DFT results

Formula & Symmetry & System & Theory & Compression modulus [GPa] & observed \\
\hline
chalcopyrite AgInSe$_2$ & - & - & DFT-r2SCAN & 51 & bulk modulus = 42 GPa (chalcopyrite) \\
Ta2Nb3 & I4/mmm & - & DFT-r2SCAN & 186 & - \\
TiVO4 & Pmc21 & on the lattice of NbVO4 & DFT-PBEsol & 69 & - \\
monoclinic Cr$_8$Al & C2/m & - & SevenNet-0 (machine-learned potential) & 195 & - \\
trigonal PdCo$_2$PtGe$_2$ & P3m1 & - & DFT-PBEsol & 184 & - \\
orthorhombic SrYMg$_4$Pd$_2$ & Amm2 & - & MACE-MPA-0 (machine-learned potential) & 49 & - \\
tetragonal Pb$_6$CdS$_7$ & I4/mmm & - & PET-OMat-S (machine-learned potential) & 42 & - \\
tetragonal Fe$_7$Pt$_2$Ni$_5$ & P4/mmm & - & PET-OMat-S (machine-learned potential) & 160 & - \\